Within DFT-r2SCAN, Sc₂Ni₃Al₅ [No. 36] is found to have a plasma frequency of 3.58 eV, a root-mean-square Fermi velocity of 4.12 ×10⁵ m/s, a ρ0 × λ of 16.4 ×10⁻¹⁶ Ω m², an ωp,min of 1.90 eV, a highest plasma frequency ωp in any direction of 5.02 eV and a resistivity × MFP along the best axis of 8.49 ×10⁻¹⁶ Ω m².
Within DFT-r2SCAN, La₂Pt₄In₃ [No. 64] is found to have a plasma frequency of 3.04 eV, a root-mean-square Fermi velocity of 3.91 ×10⁵ m/s, a ρ0 × λ of 22.2 ×10⁻¹⁶ Ω m², an ωp,min of 2.84 eV, a highest plasma frequency ωp in any direction of 3.20 eV and a resistivity × MFP along the best axis of 19.3 ×10⁻¹⁶ Ω m².